Calculated properties

Compound & Space group & Method & Mean Bader charge (Ca) [e] & Mean Bader charge (Pd) [e] & Mean Bader charge (P) [e] \\
\hline
orthorhombic Ca1 P1 Pd2 & Pnma, orthorhombic & r²SCAN & 1.40 & -0.41 & -0.57 \\